adsorbed NH3 on the hydroxylated (001) surface of monoclinic ZrO2, with 7.5 bridging OH groups per nm², molecular adsorption, coverage 0.93 nm⁻²; HSE06-D3//r2SCAN+rVV10 (remark: not checked against measurements); E_ads (negative for stable adsorption): -1.06 eV
amorphous gallium zinc oxide with an atomic Ga:Zn ratio of 5:1, O atom (bonded to 2 Ga and 1 Zn; 2.84 Å from the defect) at an O vacancy holding one H (charge +1; as H on metal; the missing O was bonded to 3 Ga; nearest metals Ga at 2.0 Å, Ga at 2.4 Å, Ga at 2.5 Å, Ga at 3.1 Å and Zn at 3.5 Å); r2SCAN meta-GGA (remark: such values missed their lab check; a learned potential made the glass; the sign means little, as η is near 1); ¹⁷O C_Q: -3.65 MHz; asymmetry parameter η of the electric field gradient tensor: 0.96
Al-substituted Ga0.75Sc0.25N in the layered hexagonal phase, kept flat, with Al at 25% cation-site occupancy, fully relaxed Ga24Sc12Al12N48 supercell, one special quasi-random structure; r2SCAN+rVV10; effective coordination number of N: 4.3; average bond distance of N to its bonded neighbors: 2.012 Å
initially clean Si(100)-p(2×2) with buckled dimers after adsorption of 1.7 HF molecules per nm², removal of one surface atom as SiF(g), 1.18 nm^2 surface supercell; r2SCAN+rVV10 (remark: not checked against measurements; an upper bound); energy cost of removal at the easiest site found, with any ligands abstracted from the surface: 6.09 eV